amorphous Si3N4 surface with 4.3 NH2 nm⁻² and 4.3 NH nm⁻², reaction N-H* + HfCp2Me2 → N-Hf(C5H5)2Me* + CH4 (HfCp2Me2 = bis(cyclopentadienyl)dimethylhafnium) at a full inhibitor layer of acetylacetone (enol) (bound by Hacac + NH2* → C5H7O2* + NH3; 3.4 per nm²), less one molecule per cell,, 1.16 nm² slab cell, gas phase at 10 Pa by transition-state theory on ωB97M-V//r²SCAN+rVV10 (remark: not checked against measurements; its edge-sharing tetrahedra may be unusually reactive; one patch of a glass that a learned potential made; the slab has a lower form; with estimated vibrations) → log10 of the net rate per site in s⁻¹ at 150 °C, ignoring competing reactions -24.3, log10 of the net rate per site in s⁻¹ at 250 °C, ignoring competing reactions -20.3, log10 of the net rate per site in s⁻¹ at 350 °C, ignoring competing reactions -17.5